Computed values

- Ca<sub>2</sub>Ba<sub>2</sub>As<sub>2</sub>O (No. 139): MACE-MPA-0 (machine-learned potential) B<sub>0</sub> 39 GPa
- TaHf<sub>2</sub>Se<sub>3</sub>Te<sub>3</sub> (No. 156), biaxially strained by -4.5% in the (0001) plane, cell otherwise fixed: rVV10 (remark: without LO-TO splitting) ω<sub>max</sub>(Γ) 236 1/cm
- BaSr5Si2O10 (Fmm2), -2.4% biaxial strain in the (001) plane: DFT-r2SCAN (remark: without LO-TO splitting) ω<sub>max</sub>(Γ) 952 1/cm
- ordered Ti<sub>0.8</sub>Zr<sub>0.2</sub>SSe (No. 156): optB88-vdW mean density of states in a window of roughly ±0.4 eV centred on E<sub>F</sub> 0.347 states/eV per atom